## OH-terminated amorphous Al2O3 (7.2 OH nm⁻²), reaction Mo(CO)6 → Mo(CO)5* + CO at a full inhibitor layer of butyl(dimethylamino)dimethylsilane (bound by SiMe2(nBu)(NMe2) + H* → SiC6H15* + C2H7N; 2.7 per nm²), less one molecule per cell,, 1.11 nm² of surface per supercell
r2SCAN+rVV10 results
remark: one patch of a glass that a learned potential made; the reference layer relaxed to a lower form; the slab has a lower form
reacting Mo-O distance at the transition state: 2.53 Å
reacting Mo-C distance at the transition state: 2.60 Å

## OH-terminated amorphous SiO2 (4.1 OH nm⁻²), reaction [CH3O3S]* + MoO2Cl2 → Cl* + [CH3O3S]MoO2Cl at a full inhibitor layer of methanesulfonic acid (bound by MeSO3H + OH* → CH3SO3* + H2O; 3.4 per nm²), 1.45 nm² of surface per supercell
r2SCAN+rVV10 results
remark: an unconfirmed saddle; one patch of a glass that a learned potential made; the slab has a lower form
reacting Mo-O distance at the transition state: 2.28 Å
reacting Cl-Si distance at the transition state: 2.32 Å
reacting Mo-Cl distance at the transition state: 2.63 Å
reacting O-Si distance at the transition state: 2.02 Å

## a-Si3N4 slab terminated by NH2 (4.3 nm⁻²) and NH (4.3 nm⁻²), reaction [C2H3O2]* + Mo(NMe2)4 → NMe2* + [C2H3O2]Mo(NMe2)3 (Mo(NMe2)4 = tetrakis(dimethylamido)molybdenum) at a full inhibitor layer of acetic acid (bound by AcOH + NH2* → C2H3O2* + NH3; 4.3 per nm²), 1.16 nm² of surface per supercell
r2SCAN+rVV10 results
remark: one patch of a glass that a learned potential made; the slab has a lower form
reacting Mo-O distance at the transition state: 3.12 Å
reacting N-Si distance at the transition state: 2.36 Å
reacting Mo-N distance at the transition state: 2.36 Å
reacting O-Si distance at the transition state: 1.66 Å